Compound	Symmetry	Case	Theory	Remark	Result	experiment
ZrVS4	-	two-dimensional structure	PW91	-	DOS within ~0.4 eV of E_F 0.465 states/eV per atom; spin polarization near the Fermi level 87.85 %; largest atomic spin magnetic moment 1.186 Bohr magnetons	-
Al2AsP	P3m1	(11-20) surface, 9.9 Å film	LAK	-	VBM depth below vacuum 5.89 eV	-
L10 MnGa(110) slab	-	t_film = 7.7 Å	PBE	-	DOS within ~0.2 eV of E_F 0.826 states/eV per atom; largest atomic spin magnetic moment 2.994 Bohr magnetons	-
NbSSe	P-6m2	neutral Nb vacancy (next to 6 Se), 24 atoms per supercell	PBE+D3(BJ)	doubtful	DOS within ~0.4 eV of E_F 0.584 states/eV per atom	-
Si4Ge3C	P-43m	-	PBEsol	-	DOS within ~0.4 eV of E_F 0.105 states/eV per atom	-
ordered MgSbSe2.5S0.5	-	two-dimensional structure	PBE	-	average nearest-neighbor distance 2.520 Å; thickness between the outermost atoms 3.672 Å; a 6.678 Å; lattice constant b 11.63 Å; average distance between Se and its 3 nearest neighbours 2.716 Å; average distance between S and its 3 nearest neighbours 2.567 Å	-
HfN	P6_3/mmc	neutral Hf vacancy, (0001) biaxial strain ε = +1%, 36-atom cell, Hf-rich limit	PBE	doubtful: it includes the strain energy of another functional's geometry	E_form 3.56 eV	-
CdSnS3	R-3	-	MACE-MPA-0 (machine-learned potential)	-	bulk modulus 62 GPa	-
CsI	-	film with its surfaces parallel to the (110) planes, with a thickness of about 10 Å	HSE06	-	VBM depth below vacuum 5.50 eV	-
MoSeTe	P2_1/m	-	LDA	-	DOS within ~0.4 eV of E_F 0.363 states/eV per atom	-
TiO2(B)	C2/m	(100)-oriented surface, t_film = 5.9 Å	PBEsol	-	calculated E_g 3.28 eV	TiO2 (TiO2 (B), C2/m): band gap = 3.0 eV (n-type)
B2AsN	Cm	-	r²SCAN	-	ΔE_f -0.15 eV atom⁻¹	-